Simulation summary

pristine MgO(100), surface Mg atom (bonded to 5 O; 2.2 Å below the adsorbate-free surface's top heavy atom) beside intact adsorbed Si2Cl6, adsorbed at a surface density of 0.71 × 10¹⁴ per cm² by PBEsol ΔSCF on r2SCAN+rVV10 geometries (remark: its lab check passed, but had no case like this; its calibration, in a metal, may not carry over; a bond of the surface opens) -> core-level Mg 2p3/2 binding energy (from the vacuum level of the adsorbate-free surface, calibrated to one measured line) 53.45 eV